Computed values

Calculations on aniline adsorbed on clean tungsten (110) surface (in-plane cell area 1.13 nm²) with r²SCAN+rVV10 yield a minimum C(molecule)–W(surface) distance of 2.19 angstrom, a minimum N(molecule)–W(surface) distance of 2.28 angstrom, a greatest lengthening of any carbon–carbon bond in the molecule upon adsorption of 6 % and an adsorbate net charge from Bader analysis of -1.12 e.

Calculations on interstitial Cd in amorphous SiO<sub>2</sub> (Fermi energy at midgap) with HSE06 on r²SCAN geometries (remark: not checked against measurements; a learned potential made the glass; no lower charge was tried) yield an energetically favoured charge state of 0.00 e.

Calculations on the reaction 1/2 Cl2(g) → Cl(surface) on Cl-covered Mo(100) at a coverage of 1.3 Cl atoms/nm², starting from the clean surface (0.79 nm² slab cell) with rev-vdW-DF2//r²SCAN+rVV10 (remark: r2SCAN+rVV10 missed its lab check; a rebuilt layer, which a real surface needn't reach; r2SCAN+rVV10's magnetism here may be an artefact) yield an average reaction energy from zero to this coverage of -3.16 eV.

Calculations on a single gas-phase pair of neutral Rb and In atoms (lowest state found, E(AB) − E(A) − E(B)) with scalar-relativistic PBE0 (remark: not checked against measurements) yield a V(r = 0.3 Å) of 10736.5 eV, a V(r = 0.35 Å) of 7327.9 eV, a V(r = 0.4 Å) of 5156.1 eV, a V(r = 0.45 Å) of 3635.1 eV, a V(r = 0.5 Å) of 2644.0 eV and a V(r = 0.6 Å) of 1513.6 eV.